reduced-density amorphous InGaZnO4 (ρ = 5.24 g cm⁻³), Ga atom (neighbours O at 1.82, 1.83 and 1.86 Å; H at 1.62 Å; nearest metal Ga at 3.06 Å; 1.62 Å from the defect) at an O vacancy holding two H (charge +2; as one H on metal and a hydroxyl; the missing O was bonded to 2 In and 1 Ga; nearest metals Ga at 1.8 Å, In at 2.3 Å, In at 2.4 Å, Ga at 3.2 Å and In at 3.4 Å)
functional: LAK on r2SCAN geometries
remark: such values missed their lab check; a learned potential made the glass
quadrupole coupling C_Q of ⁷¹Ga: 10.3 MHz
field-gradient asymmetry η: 0.85